- CsHgSe3Y (Cmcm, #63): HSEsol calculated E_g^dir 2.31 eV, calculated electronic band gap E_g with SOC included 2.20 eV, ρ 5.96 g/cm3, energy relative to the most stable decomposition products -18 meV per atom; vs measured: band gap = 2.54 eV (orthorhombic, single crystal, (001) face, measured on (001) crystal face), optical gap = 2.54 eV (orthorhombic, single crystal, (001) face), density = 5.954 g/cm³ (orthorhombic, calculated from X-ray cell)